K2Al2Sb2O7 [P-3m1] by r2SCAN, of the electrons alone, at long wavelengths → index of refraction (n) 1.734, n_max − n_min 0.106